Computed values

Compound & System & Theory & Result \\
\hline
the second transition state in the aqueous cleavage of the Si-O bond of Si(OSiH3)2(NH2)-OSiH3 (a cluster model of silicon oxynitride) by HF with H3O⁺ & 3 further explicit waters, etchant at 1 mol/L, its parts already together, associative path; at this point: Si-O forms & ωB97M-V/SMD//B3LYP-D4 & Si-O Wiberg bond order (bond to the leaving group) 0.57; intrinsic atomic orbital charge on the central Si 1.89 e; intrinsic atomic orbital charge on the leaving O -0.97 e; Si-O Wiberg bond order (forming bond) 0.06 \\
fifth intermediate in the aqueous cleavage of the Si-O bond of SiF3-OGe(OH)3 (a cluster model of SiGe's oxide) by water (helped by H3PO4) & 3 further explicit waters, etchant at 1 mol/L, associative path; at this point: adduct & ωB97M-V/SMD//B3LYP-D4 & Si-O Wiberg bond order (bond to the leaving group) 0.45; intrinsic atomic orbital charge on the central Si 2.04 e; intrinsic atomic orbital charge on the leaving O -0.82 e \\
first transition state in the aqueous cleavage of the Si-O bond of Si(OH)-O at a corner of the prism Si6O9, on the edge between its two triangles, whose other corners bear H (a cluster model of SiO2) by HF with H3O⁺ & 3 further explicit waters, etchant at 1 mol/L, its parts already together, associative path; at this point: Si-F forms and H transfer & ωB97M-V/SMD//B3LYP-D4 & Si-O Wiberg bond order (bond to the leaving group) 0.69; intrinsic atomic orbital charge on the central Si 1.90 e; intrinsic atomic orbital charge on the leaving O -1.00 e; Si-F Wiberg bond order (forming bond) 0.22 \\
first transition state in the aqueous cleavage of the Si-O bond of Si(OSiH3)2(OH)-OSiH3 (a cluster model of SiO2) by HO2⁻ (keeping its O-O bond) & 3 further explicit waters, etchant at 1 mol/L, associative path; at this point: Si-O forms & ωB97M-V/SMD//B3LYP-D4 & Si-O Wiberg bond order (bond to the leaving group) 0.71; intrinsic atomic orbital charge on the central Si 1.89 e; intrinsic atomic orbital charge on the leaving O -1.01 e; Si-O Wiberg bond order (forming bond) 0.15 \\
first transition state in the aqueous cleavage of the Si-O bond of Si(OH)3-OSi(OH)3 (a cluster model of SiO2) by acid hydrolysis with H3O⁺ & 2 further explicit waters, etchant at 1 mol/L, associative path; at this point: Si-O forms and H transfer & ωB97M-V/SMD//B3LYP-D4 & Si-O Wiberg bond order (bond to the leaving group) 0.50; intrinsic atomic orbital charge on the central Si 1.90 e; intrinsic atomic orbital charge on the leaving O -0.90 e; Si-O Wiberg bond order (forming bond) 0.27 \\
the first transition state in the aqueous cleavage of the Si-O bond of Si(OH)3-OSn(OH)3 (a cluster model of a silicate of Sn) by HF & 3 further explicit waters, etchant at 1 mol/L, associative path; at this point: Si-F forms & ωB97M-V/SMD//B3LYP-D4 & Si-O Wiberg bond order (bond to the leaving group) 0.61; intrinsic atomic orbital charge on the central Si 1.93 e; intrinsic atomic orbital charge on the leaving O -0.84 e; Si-F Wiberg bond order (forming bond) 0.20 \\
second transition state (TS2) on the pathway in which H₂PO₄⁻ attacks Si(OH)₃-OSi(OH)₃ (a cluster representing SiO₂) in water and breaks its Si–O bond & 3 further explicit waters, etchant at 1 mol/L, associative path; at this point: Si-O breaks and H transfer & ωB97M-V/SMD//B3LYP-D4 & Si-O Wiberg bond order (bond to the leaving group) 0.39; intrinsic atomic orbital charge on the central Si 1.89 e; intrinsic atomic orbital charge on the leaving O -0.92 e \\
second transition state in the aqueous cleavage of the Si-O bond of Si(OH)2F-OSiH3 (a cluster model of SiO2) by H2O2 (keeping its O-O bond) & 3 further explicit waters, etchant at 1 mol/L, associative path; at this point: H transfer & ωB97M-V/SMD//B3LYP-D4 & Si-O Wiberg bond order (bond to the leaving group) 0.43; intrinsic atomic orbital charge on the central Si 1.91 e; intrinsic atomic orbital charge on the leaving O -0.92 e \\
first intermediate in the aqueous cleavage of the Si-O bond of Si(OH)2-O in the ring Si(OH)2O(SiH2O)3 (a cluster model of SiO2) by water (helped by H3PO4) & 3 further explicit waters, etchant at 1 mol/L, associative path; at this point: adduct & ωB97M-V/SMD//B3LYP-D4 & Si-O Wiberg bond order (bond to the leaving group) 0.58; intrinsic atomic orbital charge on the central Si 1.86 e; intrinsic atomic orbital charge on the leaving O -1.02 e \\
the intermediate in the aqueous cleavage of the Si-O bond of SiH2(OH)-OSiH3 (a cluster model of hydrogen silsesquioxane) by H3PO4 & 3 further explicit waters, etchant at 1 mol/L, associative path; at this point: adduct & ωB97M-V/SMD//B3LYP-D4 & Si-O Wiberg bond order (bond to the leaving group) 0.65; intrinsic atomic orbital charge on the central Si 1.35 e; intrinsic atomic orbital charge on the leaving O -1.01 e \\
second transition state in the aqueous cleavage of the Si-O bond of Si(OSiH3)F2-OSiH3 (a cluster model of SiO2) by HF with H3PO4 & 3 further explicit waters, etchant at 1 mol/L, its parts already together, associative path; at this point: H transfer & ωB97M-V/SMD//B3LYP-D4 & Si-O Wiberg bond order (bond to the leaving group) 0.46; intrinsic atomic orbital charge on the central Si 2.02 e; intrinsic atomic orbital charge on the leaving O -0.90 e \\
second transition state in the aqueous cleavage of the Si-O bond of C6H18O3Si3 (SMILES C[Si]1(C)O[Si](C)(C)[O:2][Si:1](C)(C)O1, between its mapped atoms) by acid hydrolysis with H3O⁺ & 3 further explicit waters, etchant at 1 mol/L, associative path; at this point: Si-O breaks and H transfer & ωB97M-V/SMD//B3LYP-D4 & Si-O Wiberg bond order (bond to the leaving group) 0.21; intrinsic atomic orbital charge on the central Si 1.65 e; intrinsic atomic orbital charge on the leaving O -0.86 e \\